Computed values

1. orthorhombic Ti3Sn: DFT-HSE06 density of electronic states g(E) within roughly 0.4 eV on either side of the Fermi level 0.669 states/eV per atom
2. antifluorite K2Te, under uniaxial strain of +4.5% in the [001] direction: DFT-PBEsol lowest zone-center optical phonon frequency (negative if imaginary) 98.97 cm⁻¹
3. chromium iron boride CrFeB2 [Amm2]: SCAN density of electronic states g(E) within roughly 0.2 eV on either side of the Fermi level 0.342 states/eV per atom, mean Fermi speed 3.551 10⁵ m/s, spin polarization around the Fermi energy -22.08 %, maximum local spin moment 2.010 μ_B
4. copper sulfide Cu3S2 [R32]: DFT-r2SCAN (remark: without LO-TO splitting) highest-frequency Γ mode without LO–TO splitting 306 cm⁻¹
5. hafnium gallium carbide Hf5Ga2C3 [R-3m]: DFT-PBEsol E_f -0.87 eV atom⁻¹
6. InZnF3 [Pm-3m]: DFT (LDA) lowest zone-center optical phonon frequency (negative if imaginary) 35.31 cm⁻¹
7. InGa3P2Sb2 [Pm], -1.5% uniaxial strain along [100]: DFT-PBEsol (remark: without LO-TO splitting) highest-frequency Γ mode without LO–TO splitting 336 cm⁻¹
8. intermetallic TaIrNi [P63/mmc]: DFT-HSE06 E_f -0.57 eV atom⁻¹
9. Sr3Lu2O5Te [P4/mmm]: DFT-PBEsol bulk modulus B_0 83 GPa
10. ordered Ba0.8Ca0.2Se [R-3m], [0001], [1-100] shear strain component = +1.12%: DFT-HSE06 calculated electronic band gap 2.65 eV
11. intermetallic Mg3Y6Cu2Ni [Cmmm], under biaxial strain of -0.5% in the (010) plane: DFT-r2SCAN length of lattice vector a 4.895 Å, unit cell dimension b 14.82 Å, c-axis lattice parameter 7.939 Å, crystal density 4.568 g/cm³, mean nearest-neighbour distance 3.045 Å, shortest Ni–X distance (X in the first shell) 2.935 Å
12. wurtzite BAs [P63mc]: HISS calculated electronic band gap 2.06 eV; vs experiment: BAs (zincblende, F-43m): band gap 1.82 eV
13. NaZr2AsTe2 [R-3m]: DFT-PBEsol average volume per atom 24.5 Å3/atom
14. Ga3AlSb4 [Amm2], -1.2% uniaxial strain along [001]: DFT-r2SCAN strain-induced change in total energy 0.815 meV per atom, axial stress under uniaxial loading (tensile positive) -0.744 GPa
15. In5B2Sb7 [I-4m2]: DFT-HSE06 (remark: doubtful: it includes the strain energy of another functional's geometry) E_f 0.16 eV atom⁻¹
16. beta-HgS [F-43m], +1% biaxial strain in the (001) plane: optPBE-vdW lowest zone-center optical phonon frequency (negative if imaginary) 143.8 cm⁻¹